Computed values

At the r²SCAN level, Ge (Fd-3m) with Mg on 1.56% of the Ge sites (6.8×10²⁰ cm⁻³) (periodic array of neutral dopants, at the undoped r2SCAN lattice, site symmetry -43m) (remark: not checked against measurements) shows an avg. NN bond length at the Mg atom of 2.535 Å, a Mg offset from the regular lattice position of 0.00 Å and a mean undoped-host bond length at the substitution site of 2.458 Å.